Simulation summary

When MnRh2SeO8 (space group P2/m) is calculated with PBEsol+DMFT, the long-time d-shell moment in the paramagnet (maximum over sites) is 2.884 Bohr magnetons and the largest instantaneous d-shell magnetic moment is 3.091 Bohr magnetons.
We ran DFT-PBEsol on Mn2Ga2Si (space group P-3m1) and found that its incompressibility is 135 GPa.